Simulation summary

Formula; Symmetry; System; Method; Remark; Result
InGaZnO4 (IGZO); P2/m; antisite Ga on the Zn sublattice paired with antisite Zn on the Ga sublattice, with its cations ordered, net spin 1 μB at charge +1 and 0 μB at charge 0, in a metastable form at charge +1; DD-r²SCAN + one-dimensional multiphonon theory with HSE06 coupling; "from an extrapolated curve; near or past the s-wave limit, so it only shows fast capture; such values missed their lab check badly, and real capture can be far faster"; σp(T = 300 K) for direct multiphonon capture of a hole at a defect of charge 0 2.1e-14 cm²
4H-SiC; P63mc; B on C's site next to a vacancy of Si, on the hexagonal site of Si and the quasi-cubic site of C, net spin 1 μB at charge 0 and 2 μB at charge -1, in a metastable form at charge 0; HSE06 + one-dimensional multiphonon theory; "the same atoms are lower as another defect; may be a broken-symmetry spin state; from an extrapolated curve; other routes probably dominate; such values missed their lab check badly, and real capture can be far faster"; "σp(T = 300 K) for direct multiphonon capture of a hole at a defect of charge -1 5.9e-17 cm²; σp(T = 150 K) for direct multiphonon capture of a hole at a defect of charge -1 6.9e-17 cm²; σp(T = 450 K) for direct multiphonon capture of a hole at a defect of charge -1 7.8e-17 cm²; nonradiative hole capture coefficient at 300 K, direct multiphonon emission, for a centre initially in charge state -1 5.3e-10 cm³/s; activation energy of the hole capture cross section near 300 K for charge state -1 0.01 eV"
monoclinic ZrO2; P21/c; Sb on Zr's site, net spin 1 μB at charge 0 and 0 μB at charge -1; DD-r²SCAN + one-dimensional multiphonon theory with HSE06 coupling; "one charge is never the lowest (negative U); the host also self-traps holes; other routes probably dominate; such values missed their lab check badly, and real capture can be far faster"; σp(T = 300 K) for direct multiphonon capture of a hole at a defect of charge -1 1e-24 cm²
diamond cubic Si; Fd-3m; N on Si's site next to interstitial O, net spin 1 μB at charge 0 and 0 μB at charge -1; DD-r²SCAN + one-dimensional multiphonon theory with HSE06 coupling; "from an extrapolated curve; other routes probably dominate; such values missed their lab check badly, and real capture can be far faster"; σp(T = 300 K) for direct multiphonon capture of a hole at a defect of charge -1 4.6e-19 cm²
wurtzite ZnO; P63mc; As on O's site, net spin 1 μB at charge +2 and 2 μB at charge +1, in a metastable form at charge +2; HSE06 + one-dimensional multiphonon theory; "one charge is never the lowest (negative U); a lower electronic state was found; such values missed their lab check badly, and real capture can be far faster"; "σp(T = 300 K) for direct multiphonon capture of a hole at a defect of charge +1 2.1e-18 cm²; σp(T = 150 K) for direct multiphonon capture of a hole at a defect of charge +1 2.8e-19 cm²; σp(T = 450 K) for direct multiphonon capture of a hole at a defect of charge +1 5.2e-18 cm²; nonradiative hole capture coefficient at 300 K, direct multiphonon emission, for a centre initially in charge state +1 1.9e-11 cm³/s; activation energy of the hole capture cross section near 300 K for charge state +1 0.06 eV"
alpha-Al2O3; R-3c; N on O's site, net spin 0 μB at charge +3 and 1 μB at charge +2; HISS + one-dimensional multiphonon theory with HSE06 coupling; "it has rearranged away from the named sites; a lower electronic state was found; from an extrapolated curve; other routes probably dominate; such values missed their lab check badly, and real capture can be far faster"; electron trapping cross-section at 300 K, direct multiphonon mechanism, trap charge +3 before capture 9.3e-16 cm²
AlN (aluminum nitride); -; P-on-Al substitution, net spin 1 μB at charge +1 and 0 μB at charge 0, in a metastable form at charge +1; HISS + one-dimensional multiphonon theory with HSE06 coupling; "one charge is never the lowest (negative U); depends on where the coupling is taken; such values missed their lab check badly, and real capture can be far faster"; σp(T = 300 K) for direct multiphonon capture of a hole at a defect of charge 0 3.2e-22 cm²
monoclinic hafnia; -; Ti-on-Hf substitution paired with a N interstitial, net spin 0 μB at charge -1 and 1 μB at charge -2, in a metastable form at charge -1; HSE06 + one-dimensional multiphonon theory; "one charge is never the lowest (negative U); depends on where the coupling is taken; such values missed their lab check badly, and real capture can be far faster"; "electron trapping cross-section at 300 K, direct multiphonon mechanism, trap charge -1 before capture 1.7e-17 cm²; electron trapping cross-section at 150 K, direct multiphonon mechanism, trap charge -1 before capture 2.6e-18 cm²; electron trapping cross-section at 450 K, direct multiphonon mechanism, trap charge -1 before capture 5.2e-17 cm²; electron capture coefficient Cn at 300 K by direct multiphonon capture, initial charge state -1 1.6e-10 cm³/s; activation energy of the electron capture cross-section near 300 K, charge state -1 0.07 eV"
anatase titania; -; Zn-on-Ti substitution, net spin 1 μB at charge +1 and 0 μB at charge 0; r²SCAN + one-dimensional multiphonon theory with HSE06 coupling; "the same atoms are lower as another defect; the host also self-traps holes; from an extrapolated curve; such values missed their lab check badly, and real capture can be far faster"; σp(T = 300 K) for direct multiphonon capture of a hole at a defect of charge 0 5.9e-17 cm²
monoclinic gallium(III) oxide; -; F-on-O substitution paired with a Ga-site vacancy, on the Ga site with 4 O neighbours at a mean 1.84 Å and the O site with 3 Ga neighbours at a mean 1.91 Å, net spin 1 μB at charge -1 and 0 μB at charge -2, in a metastable form at charge -2; HSE06 + one-dimensional multiphonon theory; such values missed their lab check badly, and real capture can be far faster; "electron trapping cross-section at 300 K, direct multiphonon mechanism, trap charge -1 before capture 2.1e-18 cm²; electron trapping cross-section at 150 K, direct multiphonon mechanism, trap charge -1 before capture 4.3e-19 cm²; electron trapping cross-section at 450 K, direct multiphonon mechanism, trap charge -1 before capture 5.1e-18 cm²; electron capture coefficient Cn at 300 K by direct multiphonon capture, initial charge state -1 4.7e-11 cm³/s; activation energy of the electron capture cross-section near 300 K, charge state -1 0.06 eV"
HfZrO4; Pc; vacancy of O next to interstitial H, on the O site with 2 Hf + 2 Zr neighbours at a mean 2.19 Å, net spin 0 μB at charge -1 and 1 μB at charge -2, in a metastable form at charge -2; HISS + one-dimensional multiphonon theory with HSE06 coupling; "from an extrapolated curve; such values missed their lab check badly, and real capture can be far faster"; electron trapping cross-section at 300 K, direct multiphonon mechanism, trap charge -1 before capture 1.1e-16 cm²
β-silicon nitride; P6_3/m; Ti-on-Si substitution paired with a H interstitial, net spin 1 μB at charge -2 and 0 μB at charge -3, in a metastable form at charge -2; HISS + one-dimensional multiphonon theory with HSE06 coupling; "a lower electronic state was found; the pair isn't bound at some charges; the repulsion is overstated; such values missed their lab check badly, and real capture can be far faster"; electron trapping cross-section at 300 K, direct multiphonon mechanism, trap charge -2 before capture 4.2e-22 cm²
GaN (gallium(III) nitride); -; O-on-N substitution paired with a Ga-site vacancy, net spin 1 μB at charge -1 and 0 μB at charge -2; DD-r²SCAN + one-dimensional multiphonon theory with HSE06 coupling; "other routes probably dominate; such values missed their lab check badly, and real capture can be far faster"; electron trapping cross-section at 300 K, direct multiphonon mechanism, trap charge -1 before capture 3.1e-22 cm²